Computed values

PBE run on beta′-ZnAg in Pm-3m, neutral B interstitial, 32-atom cell, Ag-rich finished: formation energy E_f = 2.52 eV
PBE run on PdNiGe2 in Pmn2_1, #31, (100) facet, 3.5 Å thick finished: mean density of states in a window of roughly ±0.2 eV centred on E_F = 0.594 states/eV per atom